With DFT (r2SCAN), we obtain for SrPbO₂ in P4/mmm, no. 123 a density of 7.794 g/cm³, a mean distance to the nearest neighbour of 2.581 Å, a mean distance from Sr to its 6 nearest neighbours of 2.592 Å and a mean distance from Pb to its 6 nearest neighbours of 2.592 Å.
With DFT (r2SCAN), we obtain for Y₃LuCu₄C₄ in I4̄2m, no. 121 an energy of formation of -0.32 eV/atom.
With r²SCAN+D3(BJ), we obtain for Pt2Se3S in C2/m a volume of 20.5 Å³/atom.
With PET-OMat-S (machine-learned potential), we obtain for P substituting for Se (site 2 of 4) in FeSb2Se4 in P-1 (1 in 16) (remark: not the ground state; doubtful: it relaxed to a cell whose proportions differ from the given one's by over 8%) a substitution energy of 0.52 eV.
With TM, we obtain for a (110)-cut slab of PdCd (about 11 Å thick, with Hg for the outermost Cd) a work function of 4.33 eV.
With DFT (LDA), we obtain for a neutral gallium antisite on the aluminum site (Ga_Al) (site 3 of 3) in InGa₂Al₃Sb₆ in Pm, no. 6 (48-atom cell, from the pure elements) (remark: doubtful: it includes the strain energy of another functional's geometry) a defect formation energy of 0.13 eV.
Calculations on Sc₂PdPt₃Zn₃ in Cm, no. 8 with WC (remark: doubtful: it includes the strain energy of another functional's geometry) yield an energy of mixing from Sc2Pt4Zn3 and Sc2Pd4Zn3 in the C2/m structure of -6.020 meV/atom.
With DFT (r2SCAN), we obtain for a neutral zirconium antisite on the titanium site (Zr_Ti) (site 5 of 5) in Zr₂Ti₆Si₇Ge in Cm, no. 8 (32-atom cell, from the pure elements) a defect formation energy of -0.37 eV.
Calculations on a 2D slab of LiAlP₂S₆ in C2/c, no. 15 (2 layers) with HSE06+D3 yield a mean distance to the nearest neighbour of 2.112 Å, a height between the outermost atoms of 8.940 Å and a mean spacing of the layers of 5.980 Å.
With hybrid DFT (HSE06), we obtain for InAlAsSb(112̄0) surface in P3m1, no. 156 (6.5 Å film) a calculated smallest direct gap of 1.179 eV.
With r²SCAN+rVV10, we obtain for vanadium incorporated on the molybdenum sublattice in MoCoGa in F4̄3m, no. 216 (1 in 8) a calculated gap between filled and empty levels of 0.000 eV.
With DFT-PBEsol, we obtain for Mg₄Co(001) surface in C2/c, no. 15 (3.9 Å film) a net moment of 0.20 μB/atom.
Calculations on Ta₂BP(112̄0) surface in P6₃/mmc, no. 194 (8.3 Å film) with MGGAC yield a calculated band gap of 0.00 eV.
Calculations on MnCu₂Ga(110) surface in Fm3̄m, no. 225 (6.2 Å film) with DFT-PBEsol (remark: doubtful) yield a spin polarisation near the Fermi level of -26.08 %.
Calculations on the (100) surface of Fe8Co2Si in C2/m (6.9 Å film) with hybrid DFT (HSE06) yield a net moment of 2.46 μB/atom.
Calculations on Cu substituting for Co in Sr2CoO2Cl2 in I4/mmm (1 in 5) with r²SCAN+rVV10 yield a density of states within about 0.4 eV of the Fermi level of 0.051 states/eV per atom, a spin polarisation near the Fermi level of -26.14 %, a net spin moment of the cell of 10.99 μB and a largest spin moment on one atom of 2.486 μB.
With HSEsol, we obtain for a neutral tellurium antisite on the antimony site (Te_Sb) in AuSbTe₂ in Cmmm, no. 65 (32-atom cell) a density of states within about 0.4 eV of the Fermi level of 0.409 states/eV per atom.
Calculations on K substituting for Cs (18-fold site) in Cs6Fe2O5 in Cm (1 in 12) with GW (G0W0@r²SCAN) yield a calculated widest gap near the Fermi level of 2.398 eV and a calculated gap between filled and empty levels of 2.398 eV.
Calculations on a neutral sulfur antisite on the tin site (S_Sn) (site 3 of 3) in Sn₃GeSSe₇ in P3m1, no. 156 (48-atom cell, from the pure elements) with PET-MAD-S 1.6+D3(BJ) (machine-learned potential) yield a defect formation energy of 2.42 eV.
Calculations on In₃Se₂S₂ in P1̄, no. 2 with DFT (LDA) yield a density of states within about 0.4 eV of the Fermi level of 0.201 states/eV per atom.
With DFT (r2SCAN), we obtain for Sc₇Rh₂Se₂(010) surface in Imm2, no. 44 (14.0 Å film) a surface energy of 1.85 J/m2.
Calculations on B19 TiPd(100) surface (9.1 Å film) with TASK yield a calculated band gap of 0.00 eV.
With LAK, we obtain for HfTa2Si2 in P4/mbm a density of states within about 0.4 eV of the Fermi level of 0.246 states/eV per atom.
Calculations on the (110) surface of ScNbCo2 in P4/mmm (8.6 Å film) with DFT (r2SCAN) yield a net moment of 0.29 μB/atom.